Task: estimate the GGA-PBEsol result for a substitutional Nb impurity at the Zr site (NbZr) in HfZrN (#31) (1 of 8 replaced).
Answer: density of states within about 0.4 eV of the Fermi energy 0.449 states/eV per atom

Q: What does GGA-PBE give for Zr substituting for Nb in TaNbAl6 (Cmmm) (under -0.75% of biaxial strain in the (010) plane ({001} on the underlying tetragonal axes), 1 in 4)?
A: The density of states within about 0.4 eV of the Fermi energy is 0.193 states/eV per atom.

Q: What does GGA-PBEsol give for NKN (KNaNb2O6) (#146) (remark: doubtful: it includes the strain energy of another functional's geometry)?
A: The formation energy referenced to the R-3 phases of NaNbO3 and KNbO3 is 11.77 meV per atom.

Task: estimate the r2SCAN+D3(BJ) result for an atomically thin sheet of In2TeSe (#31) (layer count 2).
Answer: average electron effective mass 0.17 m_0